DFT results

LDA run on B2 TiRu finished: density of states within about 0.4 eV of the Fermi level = 0.316 states/eV per atom
r2SCAN run on Y₂PdAu₃Ga₄ [C222], tin-on-gallium substitution (site 2 of 3), site fraction 1/12 finished: lattice constant a = 5.986 Å, lattice constant b = 5.992 Å, lattice constant c = 10.88 Å, mean distance from the doped site to its 4 nearest neighbours = 2.736 Å, change in volume per atom = 1.496 %
SevenNet-0 (machine-learned potential) run on Zn₅SSe₂Te₂ [Cm], neutral tellurium interstitial, 30-atom cell, chemical potentials of the pure elements finished: formation energy = 1.89 eV
HSE06 run on 1T-NbSe2 [P-3m1], Re substituting for Nb, 1 in 9 finished: density of states within about 0.4 eV of the Fermi level = 0.336 states/eV per atom